gas-phase reaction MoF5(NEtMe) → MoF5 + NEtMe | PBE0-D3(BJ) (remark: not checked against measurements) | bond dissociation enthalpy at 298 K 191.7 kJ/mol | reaction entropy at 298 K and 1 bar 196 J/(mol K)
monoclinic HfO2 (P21/c), Ru on Hf's site, charge -1, spin 1/2, about C1 symmetry, nucleus: Hf with 7 O at 2.04 to 2.24 Å, 3.15 Å from the atom with the most spin | HSE06 hybrid DFT | net spin on the atom (in its Voronoi cell) 0.001 electrons
the aqueous cleavage of the Si-N bond of Si(SiH3)(NH2)2-NHSiH3 (a cluster model of silicon-rich nitride) by acid hydrolysis with H3O⁺, 3 further explicit waters, etchant at 1 mol/L, associative path | ωB97M-V/C-PCM//B3LYP-D4 (remark: this method missed its lab check; no saddle was found, so a constrained structure stands in for it) | Gibbs energy of the fourth transition state relative to the separated reactants (Si-N breaks, 25 °C) -36.8 kJ/mol
gold (No. 225), jump of one solute Sn atom into a neighboring Au vacancy, jump distance 2.92 Å, fractional displacement (0, 0.5, 0.5) | RPBE + a wind-force scattering model (remark: the same calculation in r2SCAN missed its lab check) | electron-wind coefficient K, the wind's effective charge times the resistivity (negative if pushed along the electron flow) (current along the jump) -320 μΩ cm
a-SiO$_{2}$ with a surface OH coverage of 4.1 per nm², reaction O-[C3H9Si]* + Hf(NO3)4 → O-Hf(NO3)3* + [C3H9Si]NO3 at a full inhibitor layer of (dimethylamino)trimethylsilane (bound by SiMe3(NMe2) + H* → SiC3H9* + C2H7N; 2.8 per nm²), lateral cell area: 1.45 nm² | HSE06-D3(BJ)//r2SCAN+rVV10 (remark: not checked against measurements; one patch of a glass that a learned potential made; the slab has a lower form) | transition-state energy (relative to the separated reactants) 1.67 eV | activation barrier (from the adsorbed state) 2.33 eV | reaction energy (from the separated reactants to the adsorbed products) 0.85 eV | reaction energy (from the separated reactants to the separated products) 0.21 eV
gas-phase reaction C2H4 → CH2CH + H | ωB97M(2)//PBE0-D3(BJ) | reaction enthalpy at 298 K 464.5 kJ/mol
GaAs (F-43m) with Zn replacing 3.12% of the Ga atoms (6.9×10²⁰ cm⁻³), neutral dopants in a periodic supercell, undoped r2SCAN lattice parameters, without SOC | LAK on r2SCAN geometries (remark: not checked against measurements) | shift of the valence band edge on doping (aligned at the host's cores) 0.084 eV | spectral weight kept by the valence band edge 98 % | share of the valence band edge on Zn 2.0 % | shift of the conduction band edge on doping (aligned at the host's cores) 0.056 eV | spectral weight kept by the conduction band edge 95 % | share of the conduction band edge on Zn 0.4 %
wurtzite GaN with Be on 25% of the cation sites and Si on 25% of the cation sites, stress-free, one quasi-random Ga24Be12Si12N48 cell | r2SCAN meta-GGA (remark: not checked against measurements) | lattice constant a 3.040 Å | lattice constant c 4.942 Å
defect complex of an oxygen vacancy and an added sulfur atom near the a-SiO$_{2}$/a-InGaZnO$_{4}$ heterointerface (model 2), 0.5 Å deep in a-InGaZnO$_{4}$, measured from interface 2 | HSE06 hybrid DFT (remark: one site in one model; this method missed its lab check) | isotropic S-33 hyperfine coupling of the atom with the most spin (charge state +1) 41.9 MHz
diamond cubic silicon, substitutional Au impurity next to a substitutional B impurity, charge 0, spin 1, about C1 symmetry, nucleus: B with 3 Si at 2.05 to 2.06 Å and 1 Au at 2.27 Å, part of the defect and with the most spin | r2SCAN on HSE06 geometries (remark: the ground state is unsure; in a test radical the isotropic part was over 25% off the all-electron value) | isotropic ¹¹B hyperfine coupling a 22.4 MHz | axial ¹¹B hyperfine coupling b (A∥ = a + 2b) 8.97 MHz
Rh(SiH$_{3}$)(CO)$_{3}$ → Rh(SiH$_{3}$)(CO)$_{2}$ + CO (gas phase) | PBE0-D3(BJ)//ωB97X-D3(BJ) (remark: not checked against measurements) | bond dissociation energy at 0 K 1.46 eV
bare RuAl (110) substrate, O atom (bonded to C, and to Ru of the surface; one of 2 alike) of intact adsorbed Co(CO)3(NO), adsorbed at a surface density of 1.00 × 10¹⁴ per cm² | r2SCAN+rVV10 (remark: at best metastable, as a reacted form is lower) | bond length O-C 1.23 Å | bond length O-Ru (to the surface) 2.23 Å | height above the adsorbate-free surface's top heavy atom 2.2 Å
low-density a-InGaZnO$_{4}$ model with ρ = 4.75 g·cm⁻³, O atom (bonded to 3 In and 1 Zn at 2.04 to 2.23 Å), defect-free quenched configuration #7 | r2SCAN meta-GGA (remark: such values missed their lab check; a learned potential made the glass) | quadrupole coupling C_Q of ¹⁷O 2.61 MHz | field-gradient asymmetry η 0.81
gas-phase reaction Cu(nacnac)(vtms) → Cu(nacnac) + SiMe3(vinyl), nacnac: N,N'-dimethyl-2,4-pentanediiminato, vtms: vinyltrimethylsilane | CCSD(T)//PBE0-D3(BJ) | bond dissociation enthalpy at 298 K 150.8 kJ/mol
La3Se4 (I-43d), r2SCAN structure | r2SCAN + spin-orbit coupling (remark: without dispersion, so weakly bound layers or chains may lie too far apart) | product ρλ of resistivity and mean free path (constant mean free path) 26.2 ×10⁻¹⁶ Ω m²
perovskite SrTiO3, (110) film at 0% biaxial strain, space group Cm, pseudocubic axes a ≤ b, single domain at 0 K and fixed strain | DFT-LDA (remark: the same calculation in r2SCAN+rVV10 missed its lab check; a very soft mode makes the permittivity uncertain normal to the film; functionals disagree over twofold along one direction; functionals disagree on how polar it is; the cell is polar, so this may be a frozen ferroelectric's response; its symmetry isn't settled; omits the quantum motion that keeps real SrTiO3 non-polar) | mean static permittivity 4270 | static permittivity normal to the film 890 | static permittivity along a 740 | static permittivity along b 650 | static permittivity along c 11420
Si–Si bond breaking by HCl attack on Si(SiH$_{3}$)F$_{2}$-SiH$_{3}$ in water (cluster model for Si), 1 M pre-complexed etchant, +3 explicit H2O, associative route | LC-ωPBE-D3(BJ)/SMD//B3LYP-D4 (remark: this method missed its lab check; in ωB97M-V/SMD it lies below a neighboring minimum, so is no barrier from that side) | Gibbs energy of the first transition state relative to the separated reactants (Si-Cl forms and H transfer, 25 °C) 19.3 kJ/mol
two-atom system of uncharged Li and Ba in free space, zero of energy at infinitely separated atoms, lowest electronic state obtained | scalar-relativistic r2SCAN (remark: not checked against measurements) | interaction energy (0.8 Å apart) 98.26 eV | interaction energy (0.9 Å apart) 66.68 eV | interaction energy (1 Å apart) 46.68 eV | interaction energy (1.1 Å apart) 33.17 eV | interaction energy (1.2 Å apart) 23.60 eV | interaction energy (1.3 Å apart) 16.72 eV
HfNiSi (No. 62), r2SCAN-optimized geometry with lattice parameters b < a < c | LAK + Boltzmann transport with a constant mean free path (remark: not checked against measurements) | transverse orbital magnetoresistance Δρ/ρ (averaged over three axes, with field times mean free path at 100 T nm) 4.3 % | transverse orbital magnetoresistance Δρ/ρ (averaged over three axes, with field times mean free path at 1000 T nm) 140 % | longitudinal orbital magnetoresistance Δρ/ρ (averaged over three axes, with field times mean free path at 100 T nm) 1.4 % | longitudinal orbital magnetoresistance Δρ/ρ (averaged over three axes, with field times mean free path at 1000 T nm) 18 %
tungsten (No. 229), stretched along [110], otherwise unconstrained | r2SCAN meta-GGA | strain energy (at 15% tensile strain) 355.2 meV/atom | strain energy (at 17.5% tensile strain) 459.3 meV/atom | strain energy (at 20% tensile strain) 571.5 meV/atom
clean Mo(110) surface, C atom (in C4H12N2Sn; bonded to 3 H and N; one of 4 alike) of reacted Sn(NMe2)4 (split into C4H12N2Sn (on Mo) and 2 × C2H6N (on Mo)), adsorbed at a surface density of 0.89 × 10¹⁴ per cm² | r2SCAN ΔSCF on r2SCAN+rVV10 geometries (remark: not checked against measurements; other products may be lower) | initial-state part of the C 1s shift (relative to C bonded to 3 H and N in gaseous Sn(NMe2)4, after adding the adsorbate-free surface's work function) 1.37 eV
W in place of one Si atom in the top plane of the Si-terminated C49-TiSi2(021) surface, axes a < c < b | RPBE on rescaled rev-vdW-DF2 geometries (remark: the same calculation in rev-vdW-DF2 missed its lab check on pure metals; the real surface would probably be partly covered by its own adatoms; metastable, as the impurity lies lower away from the site) | substitution energy (W taken from solid W, Si returned to solid Si) 2.58 eV | segregation energy (from the like site 5.4 Å deep, negative if this site is favored) 0.74 eV
otherwise H-covered Si(001)-2×1, reaction BH2* + H* → BH* + H2(g) (elimination from an adsorbed fragment; the group's H leaves with the other site's H) at neighbouring atoms of two dimers in one row (Ge-BH2 and Ge-H), 2.36 nm² cell | r2SCAN+rVV10 (remark: other bonds change too; the surface rearranged as it relaxed) | zero-point correction to the activation barrier -0.14 eV
C1 (CaF2-type) NiSi$_{2}$ with Cl substituted on Ni sites at the Σ11 (113)[1-10] symmetric tilt grain boundary, replacing the least crowded nickel atom, one solute atom for every 0.72 nm² | r2SCAN meta-GGA (remark: not checked against measurements; the solute relaxes over 1 Å off that site) | segregation energy from a substitutional site in bulk NiSi2 (negative if bound) -1.90 eV